tetragonal K3InBr4 in I4/mmm, no. 139 by DFT (r2SCAN) -> hole mass (harmonic mean over directions) 0.428 m_e, shear modulus (Hill average) 7.69 GPa, Young's modulus (Hill average) 20.03 GPa, elastic constant C11 39.67 GPa, elastic constant C12 5.42 GPa, elastic constant C13 5.61 GPa
orthorhombic SnSe in Pnma, no. 62, 2D sheet, 3-layer stack by MS2 -> hole mass (harmonic mean over directions) 0.210 m_e